Simulation summary

According to HSE06, wurtzite-kesterite Ag₂ZnSnS₄ has a formation energy from the elements of -0.51 eV/atom.

At the SCAN level, Na₃Ag₃SbAs [R3m, #160] shows a formation energy from the elements of -0.32 eV/atom.

According to TPSS, MgCd₃O₄ [Pmmm, #47] (remark: doubtful: it includes the strain energy of another functional's geometry) has a formation energy from the elements of -1.45 eV/atom.

At the rVV10 level, Nb₂O₂IBr₃ [P1, #1] shows a formation energy from the elements of -1.79 eV/atom.

According to LDA, PoTeCl₂ [C2/m, #12] has a formation energy from the elements of -0.50 eV/atom.

At the r2SCAN level, MgInCu₄ [F4̄3m, #216] shows a formation energy from the elements of -0.12 eV/atom.

At the r2SCAN level, In₃CrNi₂O₆ [C2/m, #12] shows a formation energy from the elements of -1.30 eV/atom.

According to AM05, MoSiGe [P3₂12, #153] has a formation energy from the elements of -0.40 eV/atom.